First-principles data

According to r²SCAN+rVV10, Al₅C₃N(0001) with a scandium diboride (101̄1) overlayer (remark: this method failed a lab check: work of separation) has a work of separation of 1.61 J m⁻².
According to r²SCAN+rVV10, arsenic telluride (100) with a trigonal lanthanum oxide (0001) overlayer has a work of separation of 0.245 J m⁻², a shortest nearest-neighbor distance across the interface of 2.99 Å and a potential step due to the interface dipole of -0.0188 eV.
According to r²SCAN+rVV10, calcium fluoride (111) with a MgAg(110) overlayer (remark: this method failed a lab check: work of separation) has a work of separation of 0.503 J m⁻².
At the HSE06+SOC level, GeSn (Sn fraction 0.125)/Si₀.₅₆₂₅Ge₀.₃₄₃₇₅Sn₀.₀₉₃₇₅ grown on Ge₀.₉Sn₀.₁(001) shows a ΔE_c (Si₀.₅₆₂₅Ge₀.₃₄₃₇₅Sn₀.₀₉₃₇₅ relative to Ge₀.₈₇₅Sn₀.₁₂₅) of -0.116 eV, a ΔE_v (Ge₀.₈₇₅Sn₀.₁₂₅ relative to Si₀.₅₆₂₅Ge₀.₃₄₃₇₅Sn₀.₀₉₃₇₅) of 0.360 eV, a theoretical energy gap of Ge₀.₈₇₅Sn₀.₁₂₅ of 0.280 eV and a theoretical energy gap of Si₀.₅₆₂₅Ge₀.₃₄₃₇₅Sn₀.₀₉₃₇₅ of 0.525 eV.
According to r²SCAN+rVV10 with HSE06 band edges, calcium iodide (0001) deposited on zirconium diselenide (0001) has a ΔE_v (CaI₂ relative to ZrSe₂) of -0.903 eV and a ΔE_c (CaI₂ relative to ZrSe₂) of 2.53 eV.
According to r²SCAN+rVV10, neodymium antimonide (100) with an YGe₃(010) overlayer has a work of separation of 1.31 J m⁻², a shortest nearest-neighbor distance across the interface of 3.03 Å and a ΔΦ (YGe₃ relative to NdSb) of -1.38 eV.
According to r²SCAN+rVV10, scandium chloride (0001) with a rhombohedral molybdenum disulfide (0001) overlayer has a work of separation of 0.225 J m⁻², a shortest nearest-neighbor distance across the interface of 3.45 Å and a potential step due to the interface dipole of 0.0776 eV.
According to r²SCAN+rVV10 with HSE06 band edges, the tungsten diselenide/mercuric iodide vdW heterojunction has a ΔE_c (WSe₂ relative to HgI₂) of 0.349 eV.
At the r²SCAN+rVV10 level, molybdenum diselenide (0001) with a bismuth oxyselenide (101) overlayer, coincidence cell 2 shows a work of separation of 0.359 J m⁻², a shortest nearest-neighbor distance across the interface of 3.31 Å and a potential step due to the interface dipole of -0.190 eV.
According to r²SCAN+rVV10, rhombohedral alumina(011̄2) with a neodymium aluminate (0001) overlayer has a work of separation of 2.00 J m⁻², a shortest nearest-neighbor distance across the interface of 1.85 Å and a potential step due to the interface dipole of -1.57 eV.
According to r²SCAN+rVV10 with HSE06 band edges, tin(100)/calcium fluoride (111) (fluorite type) has an n-type SBH of 3.87 eV.
At the r²SCAN+rVV10 level, indium phosphide (110) with a scandium niobate (110) overlayer shows a work of separation of 0.500 J m⁻², a shortest nearest-neighbor distance across the interface of 2.23 Å and a potential step due to the interface dipole of -0.523 eV.
According to r²SCAN+rVV10 with HSE06 band edges, a niobium digermanide (0001) contact on silver sulfate (001) (remark: this method failed a lab check: a barrier's change between two metals on one substrate) has an n-type SBH of 1.14 eV and a p-type SBH of 2.02 eV.
At the r²SCAN+rVV10 with HSE06 band edges level, silver gallium selenide (101) deposited on titanium nickel tin (110) shows a ΔE_v (AgGaSe₂ relative to TiNiSn) of -0.799 eV and a ΔE_c (AgGaSe₂ relative to TiNiSn) of -0.00556 eV.
According to r²SCAN+rVV10 with HSE06 band edges, a nickel germanide (001) contact on Zn₂PN₃(100) (remark: this method failed a lab check: a barrier's change between two metals on one substrate) has an n-type SBH of 2.15 eV and a p-type SBH of 2.06 eV.
At the r²SCAN+rVV10 level, rhodium(111)/lithium fluoride (110) (rock salt type) shows an equilibrium interface separation d_eq of 2.41 Å.
According to r²SCAN+rVV10 with HSE06 band edges, bismuth oxyiodide (001) deposited on beryllium sulfide (100) has a ΔE_v (BiOI relative to BeS) of -0.247 eV and a ΔE_c (BiOI relative to BeS) of -2.31 eV.
According to HSE06 with r²SCAN's spin-orbit shift, the CH/BiITe vdW heterojunction has a theoretical energy gap of BiITe of 1.17 eV and a theoretical energy gap of CH of 4.32 eV.
At the r²SCAN+rVV10 level, aluminum tantalate (001) with a barium germanate (001) overlayer shows a work of separation of 1.28 J m⁻², a shortest nearest-neighbor distance across the interface of 2.16 Å and a potential step due to the interface dipole of -3.02 eV.
According to G₀W₀@r²SCAN, Si2C2H3Cl5 in P-1 has a theoretical spin-orbit-corrected G0W0 minimum direct gap of 8.22 eV and a theoretical E_g,dir − E_g (G0W0+SOC) of 0.06 eV.
According to r²SCAN+rVV10 with HSE06 band edges, rhombohedral copper aluminum oxide (011̄2) deposited on barium stannate (100) has a ΔE_v (CuAlO₂ relative to BaSnO₃) of 1.93 eV and a ΔE_c (CuAlO₂ relative to BaSnO₃) of 2.84 eV.
At the r²SCAN+rVV10 level, nickel(001)/titanium nitride (110) (rock salt type) shows a work of separation of 3.91 J m⁻², an adhesion work (no more than twice the surface energy of the metal) of 3.91 J m⁻², a contact angle of 70.1 degrees and an equilibrium interface separation d_eq of 1.95 Å.
At the a dielectric-dependent hybrid+SOC level, β-In0.25Ga1.75O3/β-Al0.5In0.5GaO3 on β-In0.25Ga1.75O3(010) (remark: this method failed a lab check: barrier for holes) shows a ΔE_v (β-In₀.₂₅Ga₁.₇₅O₃ relative to β-Al₀.₅In₀.₅GaO₃) of -0.213 eV.
According to HSE06+SOC, CdMgSe (Cd fraction 0.75)/CdMgSe (Cd fraction 0.1875) grown on ZnTe(001) has a ΔE_c (Cd₀.₁₈₇₅Mg₀.₈₁₂₅Se relative to Cd₀.₇₅Mg₀.₂₅Se) of 0.692 eV, a ΔE_v (Cd₀.₇₅Mg₀.₂₅Se relative to Cd₀.₁₈₇₅Mg₀.₈₁₂₅Se) of 0.375 eV, a theoretical energy gap of Cd₀.₇₅Mg₀.₂₅Se of 1.84 eV and a theoretical energy gap of Cd₀.₁₈₇₅Mg₀.₈₁₂₅Se of 2.91 eV.
According to r²SCAN+rVV10 with HSE06 band edges, AlO₂H(100) deposited on germanium(100) has a ΔE_v (AlO₂H relative to Ge) of -4.12 eV and a ΔE_c (AlO₂H relative to Ge) of 3.06 eV.
According to r²SCAN+rVV10, R-3m NaScO2(10-14) on P-3m1 MgCl2(0001), fit 2 has a work of separation of 0.265 J m⁻², a shortest nearest-neighbor distance across the interface of 2.95 Å and a potential step due to the interface dipole of 0.0991 eV.
At the r²SCAN+rVV10 level, copper(001)/silica(110) (rutile structure) shows an equilibrium interface separation d_eq of 1.88 Å.
According to r²SCAN+rVV10, Pm-3m ScPt(110) on Fm-3m Na2O(110), fit 4 has a shortest nearest-neighbor distance across the interface of 1.99 Å and a potential step due to the interface dipole of 2.46 eV.
At the r²SCAN+rVV10 with HSE06 band edges level, zinc telluride (110) deposited on cesium hexachlorostannate (110) shows a ΔE_v (ZnTe relative to Cs₂SnCl₆) of 2.82 eV and a ΔE_c (ZnTe relative to Cs₂SnCl₆) of 0.934 eV.
At the r²SCAN+rVV10 with HSE06 band edges level, the GeBi₂Te₄/platinum disulfide vdW heterojunction (remark: this method failed a lab check: barrier for holes) shows a ΔE_v (PtS₂ relative to GeBi₂Te₄) of -1.40 eV.
At the r²SCAN+rVV10 level, Fm-3m BaF2(110) on P42/mnm GeO2(110) shows a work of separation of 0.831 J m⁻², a shortest nearest-neighbor distance across the interface of 1.80 Å and a potential step due to the interface dipole of -2.42 eV.
According to r²SCAN+rVV10, cadmium chloride (0001) with a nickel monosilicide (001) overlayer (remark: this method failed a lab check: work of separation) has a work of separation of 0.350 J m⁻².